OH-terminated α-cristobalite SiO2(101) bearing 4.9 single Si–OH groups per square nanometer, surface O atom (bonded to H and Si, and to Zr of the adsorbate; 0.3 Å below the adsorbate-free surface's top heavy atom) beside intact adsorbed ZrCl4, adsorbed at a surface density of 0.61 × 10¹⁴ per cm²
functional: r²SCAN on r²SCAN+rVV10 geometries
Bader charge on O in the ground state: -1.47 e
atoms-in-molecules (AIM) charge on O with the core vacancy present and its charge counted: -0.95 e

hydroxylated α-Al2O3(0001) termination with 15.3 μ-OH/nm², surface O atom (bonded to H and 2 Al, and to Ta of the adsorbate; donating 2 H bonds to O; level with the adsorbate-free surface's top heavy atom; O-Al 1.88 to 2.02 Å, O-adsorbate Ta 2.30 Å) beside the adsorbed product of the step O-H* + TaCl5 → O-TaCl4* + HCl, adsorbed at a surface density of 0.73 × 10¹⁴ per cm²
functional: r²SCAN on r²SCAN+rVV10 geometries
remark: the product may have lower forms
Bader charge on O in the ground state: -1.45 e
atoms-in-molecules (AIM) charge on O with the core vacancy present and its charge counted: -0.94 e

monoclinic HfO2 (P21/c), Al on Hf's site next to interstitial H, charge -2, atom: O with 1 Al at 1.94 Å and 2 Hf at 2.01 to 2.06 Å, 1.9 Å from the defect
functional: DFT-r2SCAN
ground-state Bader charge of O: -1.38 e
Δq_Bader(O) relative to the pristine bulk: -0.09 e